Calculated properties

rhombohedral Sc3InBN5 (#160)
functional: GGA-PBE
mean atomic volume: 10.6 Å³/atom

tetragonal Ga5P3As2 (#119)
functional: GFN1-xTB (tight binding)
mean atomic volume: 23.1 Å³/atom